| formula | space group | method | λep⟨(ħω)²⟩ [meV²] | Allen–Dynes logarithmic average frequency [meV] |
|---|---|---|---|---|
| BCoNY | P4/nmm, no. 129 | PBEsol | 227 | 34.3 |
| tetragonal WSi2 | I4/mmm | PBEsol | 82 | 23.7 |
| LiLu2Te3 | Immm, no. 71 | PBEsol | 41 | 8.1 |
| calcium subnitride | R-3m, no. 166 | PBEsol | 112 | 27.8 |
| As2Ir2K | I4/mmm, no. 139 | PBEsol | 80 | 12.5 |
| zirconium sulfocarbide MAX phase | P63/mmc, no. 194 | PBEsol | 229 | 31.5 |
| trinickel nitride | P6322, no. 182 | PBEsol | 298 | 23.3 |
| NaCaAg2Te4 | I4mm | PBEsol | 43 | 9.7 |
| ordered Mg1.5Hg0.5Pt | P4/mmm, no. 123 | PBEsol | 63 | 9.6 |
| AsPd5Sn | P4/mmm, no. 123 | PBEsol | 66 | 11.5 |
| HfZnAl | Imma | PBEsol | 119 | 16.1 |
| SrTl2 | P63/mmc, no. 194 | PBEsol | 20 | 6.5 |